Simulation summary

formula & symmetry & case & theory & result \\
\hline
Ga2AlN3 & Cmc21 & temperature: 300 & r²SCAN & highest principal lattice thermal conductivity (LTC) at room temperature from an r2SCAN phonon BTE calculation 127.48 W m-1 K-1; directionally averaged lattice thermal conductivity κ_l at room temperature for a monoisotopic composition (Peierls–Boltzmann equation, r2SCAN) 126.69 W m-1 K-1; four-phonon scattering fraction for heat-carrying modes at room temperature from the Boltzmann transport equation with r2SCAN 3.0 %; MFP below which phonons contribute 50% of κ_lat at room temperature (r²SCAN, BTE) 639.0 nm; lattice thermal conductivity along the a axis at room temperature from the Boltzmann transport equation with r2SCAN 112.59 W m-1 K-1; lattice thermal conductivity along the b axis at room temperature (BTE, r2SCAN) 118.46 W m-1 K-1 \\
CdZnTe2 & I-42d & - & r²SCAN & highest principal lattice thermal conductivity (LTC) at room temperature from an r2SCAN phonon BTE calculation 5.62 W m-1 K-1 \\
CaMg2Bi2 & P-3m1 & - & r²SCAN & highest principal lattice thermal conductivity (LTC) at room temperature from an r2SCAN phonon BTE calculation 4.92 W m-1 K-1 \\
LaBi2O4I & P4/mmm & - & r2SCAN+rVV10 & highest principal lattice thermal conductivity (LTC) at room temperature from an r2SCAN phonon BTE calculation 8.52 W m-1 K-1 \\